Simulation summary

Q: What does learned potential, on a structure that it relaxed and DFT didn't give for the (101) surface of Ni3GaSi5 (space group Imm2)?
A: The machine-learning force field (MLFF) adsorption energy ΔE_ads of H at a geometry relaxed only with the MLFF is -0.12 eV, the CO adsorption energy from a machine learning potential (structure relaxed with that potential, not DFT) is -0.10 eV and the MLIP-predicted ΔE_H* − ΔE_CO* on a structure relaxed with the MLIP only is -0.02 eV.

Q: What does learned potential, on a structure that it relaxed and DFT didn't give for a Heusler Au2InY(110) slab (slab: large)?
A: The machine-learning force field (MLFF) adsorption energy ΔE_ads of H at a geometry relaxed only with the MLFF is -0.30 eV, the machine-learning force field (MLFF) adsorption energy ΔE_ads of S at a geometry relaxed only with the MLFF is -2.46 eV and the E_ads(H) − E_ads(S) from an MLIP (MLIP-relaxed structure, no DFT relaxation) is 2.15 eV.

Task: estimate the learned potential, on a structure that it relaxed and DFT didn't result for a Ga3Ni4Ti(0001) slab (space group R-3m, #166) (slab: large).
Answer: machine-learning force field (MLFF) adsorption energy ΔE_ads of H at a geometry relaxed only with the MLFF -0.16 eV, machine-learning force field (MLFF) adsorption energy ΔE_ads of N at a geometry relaxed only with the MLFF 0.67 eV and E_ads(H) − E_ads(N) from an MLIP (MLIP-relaxed structure, no DFT relaxation) -0.83 eV

Q: What does learned potential, on a structure that it relaxed and DFT didn't give for a Hg3Ni(10-10) slab (space group P-3m1, #164) (slab: large)?
A: The machine-learning force field (MLFF) adsorption energy ΔE_ads of H at a geometry relaxed only with the MLFF is 0.07 eV, the machine-learning force field (MLFF) adsorption energy ΔE_ads of O at a geometry relaxed only with the MLFF is 1.70 eV and the E_ads(H) − E_ads(O) from an MLIP (MLIP-relaxed structure, no DFT relaxation) is -1.63 eV.

Task: estimate the learned potential, on a structure that it relaxed and DFT didn't result for a C2TaZr(10-14) slab (space group R-3m, #166) (slab: large).
Answer: machine-learning force field (MLFF) adsorption energy ΔE_ads of H at a geometry relaxed only with the MLFF -0.03 eV, machine-learning force field (MLFF) adsorption energy ΔE_ads of S at a geometry relaxed only with the MLFF -1.08 eV and E_ads(H) − E_ads(S) from an MLIP (MLIP-relaxed structure, no DFT relaxation) 1.06 eV

Task: estimate the learned potential, on a structure that it relaxed and DFT didn't result for a triiron tetraselenide(111) slab (space group Fd-3m, #227) (slab: large).
Answer: machine-learning force field (MLFF) adsorption energy ΔE_ads of H at a geometry relaxed only with the MLFF -0.30 eV

Task: estimate the learned potential, on a structure that it relaxed and DFT didn't result for an AsSeV2(100) slab (space group P-6m2, #187) (slab: large).
Answer: machine-learning force field (MLFF) adsorption energy ΔE_ads of H at a geometry relaxed only with the MLFF -0.46 eV, machine-learning force field (MLFF) adsorption energy ΔE_ads of S at a geometry relaxed only with the MLFF -2.27 eV and E_ads(H) − E_ads(S) from an MLIP (MLIP-relaxed structure, no DFT relaxation) 1.81 eV

Task: estimate the learned potential, on a structure that it relaxed and DFT didn't result for the (001) surface of MgNiSi (space group P4/nmm).
Answer: machine-learning force field (MLFF) adsorption energy ΔE_ads of H at a geometry relaxed only with the MLFF -0.31 eV, CO adsorption energy from a machine learning potential (structure relaxed with that potential, not DFT) -0.48 eV and MLIP-predicted ΔE_H* − ΔE_CO* on a structure relaxed with the MLIP only 0.18 eV

Q: What does learned potential, on a structure that it relaxed and DFT didn't give for a Hf9In4N6(10-12) slab (space group P-3m1, #164)?
A: The machine-learning force field (MLFF) adsorption energy ΔE_ads of H at a geometry relaxed only with the MLFF is -0.72 eV.

Task: estimate the learned potential, on a structure that it relaxed and DFT didn't result for a Mn3N4Ti(100) slab (space group Pm-3m, #221) (slab: large).
Answer: machine-learning force field (MLFF) adsorption energy ΔE_ads of H at a geometry relaxed only with the MLFF -0.45 eV, machine-learning force field (MLFF) adsorption energy ΔE_ads of N at a geometry relaxed only with the MLFF 1.50 eV and E_ads(H) − E_ads(N) from an MLIP (MLIP-relaxed structure, no DFT relaxation) -1.95 eV

Task: estimate the learned potential, on a structure that it relaxed and DFT didn't result for a Fe2Ir3(0001) slab (space group R-3m, #166).
Answer: machine-learning force field (MLFF) adsorption energy ΔE_ads of H at a geometry relaxed only with the MLFF -0.39 eV

Q: What does learned potential, on a structure that it relaxed and DFT didn't give for an In4Ni(110) slab (space group Cmce, #64) (slab: large)?
A: The machine-learning force field (MLFF) adsorption energy ΔE_ads of H at a geometry relaxed only with the MLFF is 0.43 eV, the CO adsorption energy from a machine learning potential (structure relaxed with that potential, not DFT) is -0.09 eV and the MLIP-predicted ΔE_H* − ΔE_CO* on a structure relaxed with the MLIP only is 0.53 eV.